amorphous SiO2 with 4.1 OH per nm², Mo(CO)6 adsorbed on a full inhibitor layer of butyl(dimethylamino)dimethylsilane (bound by SiMe2(nBu)(NMe2) + H* → SiC6H15* + C2H7N; 2.1 per nm²), 1.45 nm² cell / transition-state theory on ωB97M-V//r²SCAN+rVV10 (remark: not checked against measurements; one patch of a glass that a learned potential made; the slab has a lower form; with estimated vibrations) / log10 of the rate constant of molecular desorption in s⁻¹ (150 °C) 12.0 / log10 of the rate constant of molecular desorption in s⁻¹ (250 °C) 12.8
bare Ru(0001) surface, tricarbonyl(1,3-cyclohexadiene)ruthenium adsorbed on a full inhibitor layer of butanethiol (bound by BuSH → C4H9S* + ½ H2; 5.7 per nm²), 1.57 nm² cell / transition-state theory on optB88-vdW//r²SCAN+rVV10 (remark: not checked against measurements; with estimated vibrations) / log10 of the rate constant of molecular desorption in s⁻¹ (150 °C) 12.1
bare W(110) surface, tetraisopropoxohafnium adsorbed on a full inhibitor layer of acetylacetone (enol) (bound by Hacac → C5H7O2* + ½ H2; 2.7 per nm²), less one molecule per cell,, 1.48 nm² cell / transition-state theory on rev-vdW-DF2//r²SCAN+rVV10 (remark: not checked against measurements; with estimated vibrations) / log10 of the rate constant of molecular desorption in s⁻¹ (150 °C) 10.8